Computed values

Crystal  System  Method  Remark  Result
Fm-3m ScSe(100) on P41212 TeO2(100)  -  r²SCAN+rVV10 with HSE06 band edges  this method failed a lab check: a barrier's change between two metals on one substrate  Schottky barrier Φ_n 1.09 eV; Schottky barrier Φ_p 3.04 eV
NiSi2/InP(001) Schottky contact  -  r²SCAN with HSE06 band edges  this method failed a lab check: a barrier's change between two contacts on one III–V crystal; this method failed a lab check: a barrier's change between two nitrides or other such compounds on Si or Ge  Schottky barrier Φ_n 0.43 eV; Schottky barrier Φ_p 0.91 eV
R-3c NdAlO3(11-20) on Pca21 ZrO2(110)  -  r²SCAN+rVV10  -  interfacial work of separation 2.55 J m-2; shortest interatomic distance across the interface 1.93 Å; interfacial dipole 1.92 eV
RbLaSe2(10-11)/PaOBr3(001) interface  -  r²SCAN+rVV10 with HSE06 band edges  -  barrier height for holes going from RbLaSe2 to PaOBr3 1.87 eV; barrier height for electrons going from PaOBr3 to RbLaSe2 1.94 eV
Au2Bi on 4H-SiC(000-1)  -  r2SCAN  -  interfacial energy γ 1.20 J m-2
Al5C3N(0001)/TiS2(0001) interface  -  r²SCAN+rVV10 with HSE06 band edges  -  barrier height for holes going from Al5C3N to TiS2 -0.19 eV; barrier height for electrons going from TiS2 to Al5C3N 1.50 eV
C in place of Ge or Si at the interface of NiSi0.5Ge0.5(10-1) on Si0.5Ge0.5(111)  1.88×10¹⁴ per cm²  r2SCAN  another sort of site lies lower; a nearly equal site gives another shift; an idealized interface; this method failed its lab check  site energy when replacing silicon in the interior of Si0.5Ge0.5, with the main interface site taken as zero 0.51 eV; site energy when replacing germanium in the interior of Si0.5Ge0.5, with the main interface site taken as zero 0.50 eV; energy at the Si site in the sixth atomic layer of Si0.5Ge0.5 relative to the main interface site 0.45 eV; energy difference (Si site in the 3rd atomic plane of Si0.5Ge0.5 minus main interface site) 0.26 eV; energy difference ΔE for Ge-site substitution in the first Si0.5Ge0.5 atomic layer, measured from the main interface site 0.03 eV; energy change on moving from the main interface site to an interstitial site in the interface -0.38 eV
ZnO/Mg0.125Cd0.0625Zn0.8125O, coherently strained to (0001)-oriented ZnO  -  HSE06 with spin–orbit coupling  this method failed a lab check: barrier for holes  barrier height for holes going from ZnO to Mg0.125Cd0.0625Zn0.8125O 0.062 eV
NbIr3(111)/AlF3(0001)  -  r²SCAN+rVV10  -  shortest interatomic distance across the interface 2.08 Å; interfacial dipole -2.17 eV
Co2FeAl(100)/Ba5Sb4(100)  -  r²SCAN+rVV10  this method failed a lab check: work of separation  interfacial work of separation 2.07 J m-2
ferroelectric orthorhombic HfO2(210)/Zn2PN3(100) interface  -  r²SCAN+rVV10 with HSE06 band edges  -  barrier height for holes going from HfO2 to Zn2PN3 -1.60 eV; barrier height for electrons going from Zn2PN3 to HfO2 0.23 eV
BaSe(100)/Ba3GeO(010) interface  -  r²SCAN+rVV10 with HSE06 band edges  -  barrier height for holes going from BaSe to Ba3GeO -2.69 eV; barrier height for electrons going from Ba3GeO to BaSe -0.61 eV
Au(111)/SnS2 monolayer  -  r²SCAN+rVV10 with HSE06 band edges  this method failed a lab check: a barrier's change between two contacts, against spectra  Schottky barrier Φ_n 0.197 eV; Schottky barrier Φ_p 2.267 eV
CuInS2(110)/CuCl(110) interface  -  HSE06  this method missed its lab check  barrier height for holes going from CuInS2 to CuCl -0.16 eV; barrier height for electrons going from CuCl to CuInS2 -1.32 eV
a-HfSiO4/crystalline TaWN2 interface  -  r²SCAN with HSE06 band edges  a learned potential made the glass; doubtful  Schottky barrier Φ_p 3.996 eV
a-La0.5Si0.5O1.5N0.17–MoTe2 monolayer interface  -  r²SCAN with hybrid band edges  a learned potential made the glass; this method failed its lab check  barrier height for electrons going from MoTe2 to La0.5Si0.5O1.5N0.17 2.622 eV; barrier height for holes going from MoTe2 to La0.5Si0.5O1.5N0.17 1.726 eV